DFT-LDA predicts that GaAl3N4 (P-43m) has a m_h* (harmonic average over directions) of 0.970 m_0.

DFT (PBEsol) predicts that SrAl2ZrO6 (R32) (remark: doubtful) has a m_h* (harmonic average over directions) of 1.923 m_0.

DFT (PBEsol) predicts that TaNO (C2/m) (-1.5% uniaxial strain along [010]) has a m_h* (harmonic average over directions) of 1.037 m_0, an E_strain of 2.971 meV per atom and an applied uniaxial stress (σ > 0 for tension) of -4.502 GPa.

DFT-LDA predicts that Cd4Te3Se (P-43m) (+1.8% shear strain between [001] and [110]) has a m_h* (harmonic average over directions) of 0.116 m_0.

LAK gives LiLaHfTiO6 (F-43m) (remark: doubtful) a m_h* (harmonic average over directions) of 1.450 m_0.

PBE+D3(BJ) predicts that InGaZnO4 (R3m) (remark: doubtful) has a m_h* (harmonic average over directions) of 0.974 m_0.

r2SCAN+rVV10 gives NaSb2NbO6 (P4mm) (at 4 GPa) a m_h* (harmonic average over directions) of 1.009 m_0.

r2SCAN meta-GGA gives Ta2Nb4O15 (Cm) a m_h* (harmonic average over directions) of 2.004 m_0.

DFT (PBEsol) predicts that Ge3CO8 (C2) (remark: doubtful) has a m_h* (harmonic average over directions) of 2.984 m_0.

DFT (PBEsol) gives InAl7N8 (P3m1) (+2% biaxial strain in the (10-10) plane) a m_h* (harmonic average over directions) of 0.747 m_0 and an average of the two in-plane principal stresses (tension taken as positive) of 7.235 GPa.

GLLB-SC predicts that ZrP2S6 (Fdd2) (+2.4% biaxial strain in the (100) plane) has a m_h* (harmonic average over directions) of 1.706 m_0.

WC gives B1 ZnO (remark: doubtful) a m_h* (harmonic average over directions) of 0.761 m_0. When ZnO (P63mc) is measured, the hole mass is 0.59 m_e (overall value).